Simulation summary

[AuCl₂(H₂O)₂]⁺(aq) + Cl⁻(aq) ⇌ [AuCl₃(H₂O)](aq) + H₂O; r2SCAN-D4/SMD//B3LYP-D4 with 12 explicit outer waters (remark: the same calculation in ωB97M-V/SMD missed its lab check; the method's mean absolute error on like measurements is 1.9 log units); log10 K_assoc at T = 25 °C: 2.6
low-density non-crystalline InGaZnO₄ (mass density 5.53 g/cm³), Ga atom (bonded to 4 O; 2.26 Å from the defect) at interstitial H (charge -1; as a hydroxyl; nearest metals Ga at 2.3 Å, Zn at 2.4 Å, Zn at 2.7 Å, Ga at 2.8 Å and In at 2.9 Å); r²SCAN (remark: such values missed their lab check; a learned potential made the glass; metals trap two of the electrons, and in HSE06 such forms are almost never as stable as charge +1); ⁷¹Ga C_Q: 21.4 MHz; asymmetry parameter η of the electric field gradient tensor: 0.61
pristine iridium (111) substrate, F atom (bonded to C; one of 3 alike) of intact adsorbed CF3, coverage 0.98 × 10¹⁴ cm⁻²; r2SCAN ΔSCF on r2SCAN+rVV10 geometries (remark: its lab check passed, but had no case like this); F 1s core-level binding energy (CLBE, Fermi-level reference, aligned to one measured peak): 685.55 eV
breaking of the Si–Cl bond in SiCl₃-Cl by aqueous HF₂⁻, 3 additional explicit water molecules, 1 M etchant, associative pathway, not the lowest path found; r2SCAN-D4/SMD//B3LYP-D4 (remark: this method missed its lab check); ΔG‡(25 °C, largest rise from reactants or any earlier minimum): 52.0 kJ/mol